DFT results

Calculations on an O atom (bonded to 2 In and 1 Ga; 3.28 Å from the defect) at an O vacancy (charge 0; the missing O was bonded to 1 In, 1 Ga and 1 Zn; nearest metals Ga at 1.5 Å, Zn at 1.7 Å, In at 2.1 Å, Ga at 2.8 Å and Ga at 3.3 Å) in amorphous InGaZnO$_{4}$ with a low mass density of 5.53 g cm⁻³ with HSE06 on r2SCAN geometries (remark: such values missed their lab check; a learned potential made the glass) yield a ¹⁷O quadrupole coupling C_Q (eQV_zz/h) of 4.83 MHz.